Task: estimate the r2SCAN result for GdY(PO<sub>4</sub>)<sub>2</sub> (space group I-4m2).
Answer: P–O nearest-neighbor distance 1.54 Å, Y–O nearest-neighbor distance 2.33 Å and Gd–O nearest-neighbor distance 2.34 Å

Task: estimate the r2SCAN+rVV10 result for Y<sub>4</sub>Bi<sub>3</sub>Te (space group I4/mmm).
Answer: Y–Bi nearest-neighbor distance 3.10 Å and Y–Te nearest-neighbor distance 3.13 Å